Computed values

According to r2SCAN, MnAu4Mg3 (space group I4/mmm) has a cell volume per atom of 17 Å^3/atom. At the PBE0 level, PbGeAs2 (space group I-42d) (at 1 GPa) (remark: doubtful: the run may have ended in a false, metastable or unconverged electronic or spin state) shows a calculated E_g of 0.3 eV. According to TASK, WMoS2Te2 (space group R3m) has an effective mass of electrons of 0.94 mₑ. At the TASK level, AsS (space group Cmc21) (at 4.5 GPa) shows a calculated E_g of 0.0 eV. As measured, AsS (realgar, P21/c) at ambient pressure has a band gap of 2.5 eV. At the PBEsol level, RhCo3Ni2 (space group Amm2) (+2.4% biaxial strain in the (001) plane) shows a longest Ni bond length in the first coordination shell of 2.651 Å and a strain perpendicular to the (001) plane of -1.896 %. According to HSE06+D3(BJ), AgSb2Br12 (space group P-1) has a calculated E_g of 0.0 eV. According to PET-OMat-S (machine-learned potential), Zr2PdSi2 (space group Immm) (remark: without LO-TO splitting) has a highest Γ-point phonon frequency of 414 cm^-1. At the r2SCAN level, Co2IrNi3Ga2 (space group P-4m2) (+1.5% biaxial strain in the (001) plane) shows a net magnetic moment μ of 0.6 μB per atom.